Q: What does r2SCAN meta-GGA give for the (10-11) surface of Lu2CoAl3 (space group P6_3/mmc, no. 194) (terminated by half a plane of Co over Al)?
A: The half the trace of the surface stress tensor (tensile positive) is 1.6 N/m.